DFT results

orthorhombic PtGe$_{2}$ (platinum digermanide) (Pnnm, no. 58), (110) face by RPBE -> workfunction 4.21 eV
tetragonal La$_{2}$SnTe (I4$_{1}$/amd, no. 141), (001) face by r²SCAN -> workfunction 3.56 eV
orthorhombic SrAg$_{2}$In$_{2}$ (Pnma, no. 62), (001) face by r²SCAN -> workfunction 3.17 eV
Li2AgSn2 (I41/amd), (001) surface by r²SCAN -> workfunction 4.08 eV